First-principles data

crystal & symmetry & system & observed & method & remark & result \\
\hline
RbCd4P2As & R-3m & +1% biaxial strain in the (0001) plane & - & r2SCANh & - & calculated smallest valence-to-conduction band gap at the same k-point 0.659 eV; E$_{strain}$ 1.817 meV/atom; average in-plane stress (tensile positive) 1.101 GPa \\
rhombohedral MgPb$_{3}$SnS$_{5}$ & R3m & -2.4% uniaxial strain along [0001] & - & PET-OMAD-S (machine-learned potential) & - & V/N 23.5 A^3/atom \\
trigonal BaMg$_{5}$P$_{4}$ & P$\bar{3}$m1 & +0.75% uniaxial strain along [1-100] & - & PBEsol & - & calculated smallest valence-to-conduction band gap at the same k-point 1.449 eV \\
CaTl2SnSe4 & I-42m & - & - & PBEsol & without LO-TO splitting & top zone-centre optical mode 231 cm-1 \\
rhombohedral ordered HgSe$_{0.4}$Te$_{0.6}$ & R3m & +1.5% uniaxial strain along [1-100], other dimensions held & - & PBEsol & - & frequency of the lowest Γ-point optical mode (negative values denote imaginary frequencies) 16.43 cm-1 \\
Sc2As & P-62m & - & - & rev-vdW-DF2 & doubtful: the average over energy may be far from the value at the Fermi level itself, and can even change the other way & DOS near E$_{F}$ (about ±0.2 eV) 1.252 states/eV per atom \\
triclinic Ta$_{3}$NbN$_{4}$O$_{4}$ & P1 & - & - & PBEsol & - & static dielectric constant ε$_{0}$ 27.3 \\
BaSnO3 & Cmcm & - & BaSnO3 (cubic perovskite, Pm-3m): transverse speed of sound 3333 m/s; BaSnO3 (cubic, Pm-3m): shear modulus 99.9 GPa (ceramic), Young's modulus 244 GPa (ceramic), Poisson's ratio 0.22 (ceramic, 298 K, about 95% dense, derived from measured E and G), longitudinal speed of sound 6150 m/s (single crystal, 298 K, flux-grown), Debye temperature 497 K (single crystal, calorimetric) & PET-OMAD-S (machine-learned potential) & - & shear modulus (VRH average) 63.45 GPa; VRH-averaged elastic modulus E 162.6 GPa; Poisson's ratio (Hill) 0.281; longitudinal acoustic velocity (polycrystalline average) 5.467 km/s; polycrystalline shear wave velocity 3.015 km/s; Debye temperature from elastic constants 410.5 K \\